- Cu<sub>3</sub>O<sub>19</sub>Ta<sub>7</sub> (space group P6<sub>3</sub>/m), (10-10) surface: DFT (PBEsol) ionization energy 6.21 eV